First-principles data

harmonic transition-state theory on rev-vdW-DF2 run on reaction Rh(cod)(Cp)* → Rh(Cp)* + cod* on Rh(211) precovered with 7.3 CO per nm², 1.78 nm² cell, cod: 1,5-cyclooctadiene (remark: this method missed its lab check on clean surfaces' barriers; an adsorbate's ring lies on the surface, and has nearly left its metal; the barrier may be far too high, as the path may not begin at the reactant's lowest pose; DFT didn't follow the whole path; may be too fast, as any rise to the separated fragments isn't counted) finished: log10 k_fwd (s⁻¹) at 200 °C = 1.9, log10 k_fwd (s⁻¹) at 300 °C = 3.9, log10 k_fwd (s⁻¹) at 400 °C = 5.3
harmonic transition-state theory on r2SCAN+rVV10//rev-vdW-DF2 run on reaction Cu(C2H4)* → Cu* + C2H4* on Al/Cu-terminated θ-CuAl2(101) (remark: the same calculation in rev-vdW-DF2 missed its lab check on barriers) finished: log10 k_fwd (s⁻¹) at 200 °C = 6.7, log10 k_fwd (s⁻¹) at 300 °C = 7.6, log10 k_fwd (s⁻¹) at 400 °C = 8.2, log10 of the reverse rate constant in s⁻¹ at 300 °C, per site at unit coverages = 9.2
harmonic transition-state theory on optB88-vdW//rev-vdW-DF2 run on elementary step SiH(CH3)3* → SiH(CH3)2* + CH3* on the Ru(0001) surface precovered by acetylacetonate (2.5 per nm²), 1.59 nm² cell, acac: acetylacetonate (remark: the same calculation in rev-vdW-DF2 missed its lab check on clean surfaces' barriers; the saddle has no imaginary mode on a rigid slab; DFT didn't follow the whole path; an earlier saddle may be higher; may be too fast, as any rise to the separated fragments isn't counted) finished: log10 k_fwd (s⁻¹) at 200 °C = 0.8, log10 k_fwd (s⁻¹) at 300 °C = 2.3, log10 k_fwd (s⁻¹) at 400 °C = 3.4
harmonic transition-state theory on rev-vdW-DF2 run on loss of the acetylacetonate ligand from Ir(acac)(CO)2* to give Ir(CO)2* + acac* on Ir(111) bearing 11.2 preadsorbed Al per nm², 1.61 nm² cell, acac: acetylacetonate (remark: this method missed its lab check on clean surfaces' barriers; the surface itself rearranges; a bond is so stretched that an adsorbate may be little more than its pieces; the layer rearranges into a higher form than its reference, and a lower one may exist; it may split as it lands; the search may have missed a lower arrangement of the layer; no saddle was found on the path; may be too fast, as any rise to the separated fragments isn't counted) finished: log10 k_fwd (s⁻¹) at 200 °C = 12.6, log10 k_fwd (s⁻¹) at 300 °C = 12.8, log10 k_fwd (s⁻¹) at 400 °C = 12.9